Calculated properties

| Compound | Case | Theory | Remark | A_iso(²⁹Si) [MHz] | Axial spin-dipolar term b of the ²⁹Si A-tensor (A∥ = a_iso + 2b) [MHz] |
|---|---|---|---|---|---|
| 4H-SiC | defect pair of a Mg-on-Si substitution and an Al-on-Si substitution, 4H polytype, charge 0, spin 3/2, on the hexagonal site of Si and the quasi-cubic site of Si, about Cs symmetry, nucleus: Si with 4 C at 1.85 to 1.89 Å, 3.84 Å from the atom with the most spin, mean of 4 alike | DD-PBE0 on HSE06 geometries | the isotropic part lacks core polarization | 8.51 | -0.42 |